Simulation summary

When Sb solute in NbN (P-6m2, No. 187) (element-rich limits at μ<sub>i</sub> = μ<sub>i</sub>(pure element) or where a vacancy formation energy reaches zero, other compounds neglected) is calculated with optB86b-vdW on r2SCAN geometries (remark: the same calculation in r2SCAN missed its lab check), the equilibrium activation energy Q for diffusion via Nb vacancies in the Nb-rich limit, measured from its lowest-energy site is 6.41 eV and the equilibrium activation energy Q for diffusion via Nb vacancies in the N-rich limit, measured from its lowest-energy site is 3.74 eV. When Cu solute in NbSi<sub>2</sub> (P6<sub>2</sub>22, No. 180) (element-rich limits at μ<sub>i</sub> = μ<sub>i</sub>(pure element) or where a vacancy formation energy reaches zero, other compounds neglected) is calculated with r2SCAN meta-GGA (remark: this method missed its lab check; this route is in doubt), the equilibrium activation energy Q for diffusion via Nb vacancies in the Nb-rich limit, measured from its lowest-energy site is 11.54 eV and the equilibrium activation energy Q for diffusion via Nb vacancies in the Si-rich limit, measured from its lowest-energy site is 7.53 eV.